Compound; Symmetry; System; Functional; Calculated band gap [eV]
TaAgGa2; P4/mmm; -; HSE06; 0.00
TiO; P-62m; -; HSE03; 0.00
Ta3Nb2VAs3P3; C2, no. 5; +1.5% [001] uniaxial strain; LDA; 0.00
Zr5Bi4; P63/mcm; -; r2SCAN; 0.00